PBEsol gives a neutral S interstitial (S$_{i}$) in La$_5$Pb$_3$S in P6$_3$/mcm (36-atom cell, from the pure elements) (remark: doubtful: a reported test of magnetic order or of stability may not show what is said of it) a defect formation enthalpy ΔH$_f$ of -2.03 eV.
r2SCAN gives Se at the Br position (Se$_{Br}$) in Tl$_2$PdCl$_3$Br in Amm2 (1 in 4) a total magnetization of the cell of 1 Bohr magnetons and a maximum spin magnetic moment on a single atom of 0.393 Bohr magnetons.
r2SCAN predicts that RhPt$_2$Ga$_2$ (0001) in P$\bar{3}$m1 (10.4 Å film) (remark: doubtful) has a work function Φ of 4.90 eV.
PET-OMAD-S (machine-learned potential) gives Au substituting for Ta in α-Ta2C in P-3m1 (1 in 18) a substitution energy E$_{sub}$ of 3.21 eV.
PBEsol predicts that Y8TeSeS6 in Immm has a V/N of 21.7 Å³ per atom.
r2SCAN+D3(BJ) gives a nanosheet of SbSeCl in P6$_3$mc (3 layers) a cleavage energy E$_{cl}$ of 0.33 J/m^2.
r2SCAN gives Mg$_6$Sn$_5$Bi (001) in Immm (7.2 Å film) (remark: doubtful) a work function Φ of 4.02 eV.
r2SCAN gives V$_2$MoPd (110) in P4/mmm (4.3 Å film) a surface energy of 2.22 J/m^2.
PBEsol predicts that the (001) surface of GdAg2 in I4/mmm (13.9 Å film) has a near-Fermi-level density of states (DOS, window half-width ≈ 0.2 eV) of 1.054 states/eV per atom, a spin polarization near the Fermi level of -34.41 % and a maximum spin magnetic moment on a single atom of 7.065 Bohr magnetons.
LDA gives Pb at the In position (Pb$_{In}$) in Ca$_5$In in P4/mmm (1 in 4) (remark: doubtful) a substitution energy E$_{sub}$ of -0.34 eV.
HSE06 predicts that the (010) surface of SrCO3 in P21/m (7.6 Å film) has a calculated direct band gap of 5.441 eV.
r2SCAN+rVV10 gives Al at the vanadium position (Al$_{V}$) in inverse trirutile WV$_2$O$_6$ (1 in 8) a near-Fermi-level density of states (DOS, window half-width ≈ 0.4 eV) of 0.307 states/eV per atom, a spin polarization near the Fermi level of 98.57 %, a total magnetization of the cell of 14 Bohr magnetons and a maximum spin magnetic moment on a single atom of 1.574 Bohr magnetons.